[PBEsol] tetragonal CrFe2Al [P4/mmm]: minimum optical phonon frequency ω_min at the Γ point (imaginary modes negative) = 226.5 cm⁻¹
[SevenNet-0 (machine-learned potential)] tetragonal V2CrIr9 [P4/mmm]: bulk modulus B = 304 GPa
[PET-OMat-S (machine-learned potential)] tetragonal MoRhNi2 [P4/mmm]: Hill-averaged shear modulus GH = 93.19 GPa, VRH Young's modulus = 246.7 GPa, C11 = 337.5 GPa, C12 = 190.4 GPa, C13 = 186.9 GPa, C33 = 299.2 GPa
[r2SCAN] trigonal Cr4Zn2CO [P-3m1] (remark: not the ground state; doubtful; without LO-TO splitting): highest Γ-point phonon frequency = 722 cm⁻¹
[rev-vdW-DF2] Sn2AlTaO6 [R-3]: formation enthalpy = -2.44 eV/atom
[PBEsol+SOC] tetragonal K2TaAlO6 [P4/mmm], ordered P4/mmm structure with 33% unlike-atom pairs: mean atomic volume = 12.0 Å³/atom
[LDA] rhombohedral YCo3 [R-3m] (remark: doubtful: it includes the strain energy of another functional's geometry): formation enthalpy = -0.13 eV/atom
[HSE06] monoclinic ordered Cd0.75Zn0.25S0.5Te0.5 [Pm]: calculated direct band gap = 1.117 eV
[HSE06] orthorhombic AlGaS2Te [Pmm2], shear strain of +4.5% between the [100] and [001] directions: average nearest-neighbour interatomic distance = 2.343 angstrom, minimum first-shell distance around Al = 2.265 angstrom, longest Al–X distance (X = first-shell neighbor) = 2.564 angstrom
[r2SCAN] tetragonal CrRuIr2 [P4/mmm] (remark: doubtful): mean atomic volume = 13.8 Å³/atom
[PBEsol] cubic TaIrCo4 [F-43m]: C44 = 113.2 GPa, largest atomic spin magnetic moment = 1.257 μ_B, MAE (positive for easy axis) = 0.000 meV per atom, E_MCA/V (easy axis positive) = 0.000 MJ/m³, μ_orb of the most magnetic element = 0.053 μ_B, Poisson's ratio (Voigt–Reuss–Hill average) = 0.306
[EV93] monoclinic GaAl2P3 [Cc], -2% uniaxial deformation along [100]: me* = 0.40 m0
[PBEsol] rhombohedral Pt3CuGe6 [R-3m]: formation enthalpy = -0.29 eV/atom
[PET-MAD-S 1.6 (machine-learned potential)] orthorhombic CuInTe2 [Pmn2_1]: minimum optical phonon frequency ω_min at the Γ point (imaginary modes negative) = 37.70 cm⁻¹
[LAK] monoclinic Mg2ZnO3 [P2_1/m]: directionally averaged hole effective mass (harmonic mean) = 1.408 m0
[PBEsol] tetragonal Zn4NiAuGa2 [P4/mmm]: minimum optical phonon frequency ω_min at the Γ point (imaginary modes negative) = -62.27 cm⁻¹